{"compound": "MgTa2O6", "space_group": "P42/mnm, No. 136", "system": "uniaxially strained by +1.5% along [110]", "method": "r²SCAN", "hole mass (harmonic mean over directions) [m_e]": 2.067, "energy relative to the unstrained cell [meV/atom]": 2.912, "uniaxial stress, positive in tension [GPa]": 5.399}
{"compound": "Zr3Pt2NiGe3", "space_group": "P3m1, No. 156", "system": "under biaxial strain of +1% in the (11-20) plane", "method": "r²SCAN", "hole mass (harmonic mean over directions) [m_e]": 0.457, "energy relative to the unstrained cell [meV/atom]": 3.061, "mean in-plane stress, positive in tension [GPa]": 2.584}
{"compound": "Cs3Rb2CuBiSb", "space_group": "R3m", "system": "at 2 GPa", "method": "BEEF-vdW", "hole mass (harmonic mean over directions) [m_e]": 1.057}
{"compound": "NaS", "space_group": "Cmce, No. 64", "system": "applied [100]–[010] shear of +1.5%", "method": "PBEsol", "remark": "doubtful: it relaxed to a cell whose proportions differ from the given one's by over 8%", "hole mass (harmonic mean over directions) [m_e]": 1.399, "energy relative to the unstrained cell [meV/atom]": 0.253, "shear stress [GPa]": 0.262}